Task: estimate the HSE06-D3(BJ)//r2SCAN+rVV10 result for the reaction O-H* + GaMe3 → O-GaMe2* + CH4 (first ligand exchange) on OH-covered a-SiO2 with 4.1 OH sites per nm² (periodic cell with a 1.45 nm² cross section) (remark: r2SCAN+rVV10 missed its lab check on barriers; one patch of a glass that a learned potential made).
Answer: activation barrier (from the adsorbed state) 0.37 eV, transition-state energy (relative to the separated reactants) -0.38 eV, reverse barrier (from the adsorbed products) 1.33 eV and overall barrier (largest rise from any state to a later one, desorption included) 0.37 eV

Q: What does r2SCAN+rVV10 give for one He atom in hydrogenated amorphous silicon nitride (SiN:H) with 20% H (modelled as Si44N62H26) (at one cell's bottleneck, in a ring of 10 Si and 10 N atoms, centred 1.69 Å from the nearest atom of the undisturbed glass, closest contact He to H 1.94 Å, at the transition state) (remark: the glass is a bond-switching model)?
A: The Bader charge of He is -0.03 e, the largest displacement of an atom of the glass is 0.28 Å and the strain energy of the glass is 0.06 eV.

Task: estimate the transition-state theory with Eckart tunneling on ωB97M-V//ωB97X-D3(BJ) result for MoOF4 + Al(CH3)3 → MoO(CH3)F3 + Al(CH3)2F (gas-phase ligand exchange) (remark: not checked against measurements; overstated, as the saddle lies below the reactants).
Answer: log10 of the rate constant in cm³ molecule⁻¹ s⁻¹ (100 °C, high-pressure limit) -9.5, log10 of the rate constant in cm³ molecule⁻¹ s⁻¹ (200 °C, high-pressure limit) -9.6, log10 of the rate constant in cm³ molecule⁻¹ s⁻¹ (300 °C, high-pressure limit) -10.0 and log10 of the rate constant in cm³ molecule⁻¹ s⁻¹ (400 °C, high-pressure limit) -10.5

Q: What does LC-ωPBE-D3(BJ)/SMD//B3LYP-D4 with no outer waters give for the aqueous equilibrium [TaF2(OH)4]⁻ + HF ⇌ [TaOF3(OH)(H2O)]⁻ + H2O (remark: not checked against measurements, and ωB97M-V/SMD's mean absolute error on binding constants is 8.1 log units)?
A: The log10 of the equilibrium constant at 25 °C is 9.7.

Task: estimate the DFT (r2SCAN) result for a Zn atom (bonded to 4 O; 3.21 Å from the defect) at interstitial H (charge -1; as a hydroxyl; nearest metals Zn at 2.4 Å, Ga at 2.6 Å, In at 2.6 Å, In at 2.9 Å and Zn at 3.2 Å) in amorphous form of InGaZnO4 (remark: not checked against measurements; a learned potential made the glass; it may ionize in a larger cell; metals trap two of the electrons, and in HSE06 such forms are almost never as stable as charge +1; includes a lasting rearrangement of the glass; without the cell's charged background, about 0.2 eV higher per unit of positive charge; with the core hole its sign may differ).
Answer: initial-state Zn 1s binding-energy shift (relative to its element's mean in the defect-free film) -0.26 eV and initial-state Zn 1s binding-energy shift (relative to the same atom without the defect) -0.30 eV

Q: What does r2SCAN + transition-state theory with a kT/h prefactor give for a regular O atom near the interface of amorphous Al2O3 on amorphous InGa3Zn2O8 (3.0 Å into the amorphous Al2O3 from interface 1, total charge +1, reaction: O-H → H on another O, sought towards the channel's middle) (remark: one path at one site in one model; not checked against measurements)?
A: The log10 of the zero-point-corrected forward rate per second (at 125 °C) is 7.1, the log10 of the zero-point-corrected forward rate per second (at 400 °C) is 9.7, the log10 of the zero-point-corrected reverse rate per second (at 125 °C) is 10.5 and the log10 of the zero-point-corrected reverse rate per second (at 400 °C) is 11.7.

Task: estimate the r2SCAN ΔSCF result for an In atom (with a share of the trapped electrons; neighbours O at 2.18, 2.20, 2.28 and 2.43 Å; nearest metal Zn at 2.93 Å; 1.95 Å from the defect) at an O vacancy (charge 0; the missing O was bonded to 1 In and 3 Zn; nearest metals In at 1.9 Å, Zn at 2.0 Å, Zn at 2.5 Å, Zn at 2.6 Å and Zn at 3.3 Å) in amorphous In-Zn oxide (In:Zn = 1:2) (remark: not checked against measurements; a learned potential made the glass; the structure isn't a minimum in HSE06; includes a lasting rearrangement of the glass).
Answer: core-level In 3d binding-energy shift (relative to its element's mean in the defect-free film) -0.29 eV

Q: What does ωB97M-V//r2SCAN+rVV10 give for the reaction O-H* + O-Zr(NMe2)3* → (O)2Zr(NMe2)2* + HNMe2 (later ligand exchange; following O-H* + Zr(NMe2)4 → O-Zr(NMe2)3* + HNMe2; the grafted Zr is bonded to two O of the surface) on hydroxylated (-111) surface of monoclinic ZrO2, bearing 4.5 bridging OH groups per square nanometre (1.33 nm² slab cell) (remark: not checked against measurements; other bonds change too)?
A: The reaction energy (to the separated products) is 1.71 eV and the desorption energy of the gaseous product is 0.98 eV.

Q: What does HSE06 on r2SCAN geometries give for germanium (space group Fd-3m) substitutionally doped with bismuth to 3.4×10²⁰ atoms/cm³ (0.781 atomic percent) (periodic arrangement of neutral dopant atoms, undoped bulk r2SCAN cell dimensions, without spin-orbit coupling, E_CBM evaluated at L) (remark: not checked against measurements; the sampled k-points may miss some valleys)?
A: The Fermi level above the conduction band edge (undoped host with as many electrons in jellium) is 0.295 eV.

Q: What does hybrid DFT (HSE06) give for C on N's site next to a vacancy of N in wurtzite AlN (P63mc) (charge -1, spin 1/2, about Cs symmetry, nucleus: N with 4 Al at 1.87 to 1.90 Å, 1.9 Å from the atom with the most spin, mean of 2 alike)?
A: The net p spin on the atom (in its PAW sphere) is 0.018 electrons.

Task: estimate the ωB97X-D3(BJ) result for gaseous 4-FC6H4NH2 (name: 4-fluoroaniline).
Answer: N-H bond length 1.008 Å, N-C bond length 1.402 Å, shortest C-C bond length 1.390 Å, longest C-C bond length 1.403 Å, C-H bond length 1.094 Å and C-F bond length 1.356 Å

Q: What does r2SCAN+rVV10//rev-vdW-DF2 give for CCF3* → CCF2* + F* on Ir(111) (remark: not checked against measurements)?
A: The reaction energy (each species adsorbed separately) is 0.43 eV.